Q: What does r2SCAN give for tetragonal Sc₅GeS₄ [I4/m]?
A: The shear modulus is 63 GPa and the Young's modulus is 156 GPa.

Task: estimate the r2SCAN result for trigonal Al₅Co₆Fe [P3̄m1].
Answer: shear modulus 110 GPa and Young's modulus 277 GPa

Q: What does r2SCAN+U give for Rb2KFeF6 [Fm-3m]?
A: The shear modulus is 18 GPa and the Young's modulus is 47 GPa.

Task: estimate the r2SCAN result for CaCu5-type Pt₅Nd.
Answer: shear modulus 81 GPa and Young's modulus 213 GPa